Computed values

Formula; Space group; System; Theory; E_vac − EF [eV]
HfTa3C2As2; P3m1; (11-20) surface, 6.6 Å film; DFT-r2SCAN; 4.19
(101̄1) rhombohedral In₂NTi₂ surface; R3̄m, no. 166; slab thickness = 8.1 Å; DFT-r2SCAN; 3.53
(001) monoclinic Ge₂PtZr₂ surface; C2/m, no. 12; slab thickness = 17.4 Å; SOGGA; 3.69
SrPd2Al; Pmmn; (100) surface, 8.6 Å film; vdW-DF; 3.01